{"formula": "Ti_Ga-doped α-Ga2O3 (R-3c) at 6.25% Ga-site occupancy (2.6×10^21 cm^-3)", "case": "periodic array of neutral dopants, undoped r2SCAN lattice, site symmetry 1, no SOC", "xc": "LAK on r2SCAN geometries", "remark": "not checked against measurements; another form is close in energy, and other methods may prefer it", "centroid of the lowest minority-spin Ti d-derived conduction-band level above the VBM [eV]": 5.62, "bottom of the lowest Ti d level in the minority-spin channel of the conduction band, relative to the valence band maximum [eV]": 5.42, "lowest minority-spin Ti d CB resonance, upper edge above E_v [eV]": 5.73, "electron filling of the lowest spin-minority Ti d-derived level in the conduction band [%]": 0.0, "share on Ti of the lowest minority-spin Ti d level in the conduction band [%]": 83}